rev-vdW-DF2 on r2SCAN+rVV10 geometries gives the reaction Si-CH3 + H2S → Si-SH + CH4 of one molecule with one Si-CH3 bond in hydrogenated a-SiCN containing 39 atom % H (Si36N22C28H54 supercell) (for one 1.87 Å Si–C bond selected for low transition-state energy, attacked Si coordinated by 1 N and 3 C, leaving C by 3 H and 1 Si, at 111°, 111° and 112° to the breaking bond) (remark: barely checked against measurements; the glass is a bond-switching model; probably about 0.2 eV too low, to judge by coupled cluster on molecules; the highest of 2 saddles; a higher saddle may lie on the way) a transition-state energy (relative to the free gas and the empty glass) of 1.25 eV and an activation barrier (from the molecule's lowest state beside the bond) of 1.54 eV.
HSE06 on r2SCAN geometries gives an O atom (bonded to 1 In, 1 Ga and 2 Zn; 3.71 Å from the defect) at interstitial H (charge +1; as a hydroxyl; nearest metals Zn at 2.4 Å, Zn at 2.5 Å, Zn at 2.7 Å, Ga at 2.9 Å and In at 2.9 Å) in amorphous multicomponent oxide with In, Ga and Zn cations in a mole ratio of 1:3:6 (remark: such values missed their lab check; a learned potential made the glass) a quadrupole coupling C_Q of ¹⁷O of 2.71 MHz.
ωB97M-V//ωB97X-D3(BJ) predicts that gaseous RuO2I (name: iododioxoruthenium) has a ground-state spin multiplicity of 2.
ωB97M-V//ωB97X-D3(BJ) gives the gas-phase dissociation B(CH2tBu)Cl2 → BCl2 + CH2tBu (remark: not checked against measurements) a bond dissociation energy at 0 K of 4.49 eV.
ωB97M-V//ωB97X-D3(BJ) gives the formation of the loosely bound complex GeF3(NH3)⁻ and a free F atom by DEA to GeF4(NH3) in the gas phase (remark: not checked against measurements) a thermochemical threshold energy at 0 K of 1.78 eV.
RPBE on rescaled r2SCAN geometries gives a free-standing 1.84 nm thick (010) film of NiSi (Pnma) (11 ML thick) (remark: this method missed its lab check on elements' work functions) a work function of 4.65 eV.
GGA-PBEsol predicts that Cl substituting for Cu at the (211) twin boundary in θ-CuAl2 (1.36 solutes per nm² of boundary) (remark: not checked against measurements; may include another fault beside the boundary) has a segregation energy from the same sort of site in bulk CuAl2 (negative if bound) (most stable site) of -0.91 eV.
r2SCAN+rVV10 gives polar orthorhombic (Pca21) Hf0.5Zr0.5O2 with Al on 12.5% of the cation sites and compensating vacancies on 3.12% of the O sites ((001) film at 0% biaxial strain, one quasi-random Hf14Zr14Al4O62 cell) (remark: a more distorted form of the stress-free polar phase is lower) a density of 7.701 g/cm³ and an effective polar phonon frequency of 226 cm-1.
DD-PBE0 predicts that O interstitial in 3:2:1 (In:Ga:Zn) amorphous In-Ga-Zn oxide (peroxide site, bond lengths at q = 0: O–In 2.10 and 2.12 Å on one end, O–Zn 2.18 Å and O–In 2.21 Å on the other) (remark: a learned potential made the glass; not checked against measurements, and a related check on crystals missed; a single hole may be bound too weakly; one site in one model; a lower form of another sort isn't counted) has a transition level below conduction band (0/-1) of 0.75 eV, a transition level below conduction band (-1/-2) of 1.63 eV, a transition level above valence band (0/-1) of 2.29 eV and a transition level above valence band (-1/-2) of 1.41 eV.
rev-vdW-DF2 gives the reaction Hf(N(CH3)2)2* → Hf(CH3NCH2)(N(CH3)2)* + H* on Hf/N-terminated HfN(100) (remark: this method missed its lab check; the program warned about an electronic state; the barrier may be too low, as DFT didn't follow the whole path) an activation barrier from the adsorbed reactant of 0.58 eV.
PBE0-D3(BJ)/SMD//B3LYP-D4 with no outer waters and a literature proton hydration energy gives [Ir(OH)4(H2O)2] = [Ir(OH)5(H2O)]⁻ + H⁺ in aqueous solution (remark: the same calculation in ωB97M-V/SMD missed its lab check; the method's mean absolute error on like measurements is 4.1 log units) a pKa at 25 °C of 6.8.
PBEsol ΔSCF on r2SCAN+rVV10 geometries gives an Al atom (bonded to 4 Cl) of intact adsorbed Al2Cl6 on α-cristobalite SiO2(101) with 4.9 single silanols per nm² (coverage 0.61 per nm²) (remark: not checked against measurements; partly dissociated, with a bond stretched by over 18%; at best metastable, as a reacted form is lower) a core-level Al 2p3/2 binding-energy shift (relative to Al bonded to 4 Cl in gaseous Al2Cl6) of -1.38 eV.
r²SCAN gives AlB2-type VB2 (remark: not checked against measurements) a squared Drude plasma energy (along a) of 33.7 eV² and a squared Drude plasma energy (along c) of 46.6 eV².
r²SCAN gives the Σ3 (111)[1-10] symmetric tilt grain boundary in rock-salt TiC (remark: not checked against measurements) a work of separation of 9.19 J/m².
RPBE + defect scattering theory predicts that off-center H on Si's site in RhSi (Pnma) (remark: not checked against measurements; only the initial slope, as a whole at.% may add far less; may not be converged with the cell's size) has a residual resistivity in the dilute limit (averaged over directions) of 204 μΩ cm per at.%.
binary-encounter-Bethe (BEB) theory on Hartree-Fock orbitals with an ωB97M-V threshold gives gaseous GaFI (name: fluoroiodogallium) (remark: not checked against measurements) a total electron-impact ionization cross section at 10 eV of 0.0951 Å², a total electron-impact ionization cross section at 12 eV of 0.747 Å², a total electron-impact ionization cross section at 15 eV of 2.12 Å², a total electron-impact ionization cross section at 20 eV of 4.13 Å², a total electron-impact ionization cross section at 30 eV of 6.60 Å² and a total electron-impact ionization cross section at 50 eV of 8.35 Å².